Computed values

PBEsol gives orthorhombic intermetallic TaMoIrRh (No. 47) a density of states within about 0.4 eV of the Fermi level of 0.768 states/eV per atom.
r2SCAN predicts that Ag8InSbBi2 (P-4m2) (1 + 1 superlattice) has a density of states within about 0.4 eV of the Fermi level of 0.348 states/eV per atom.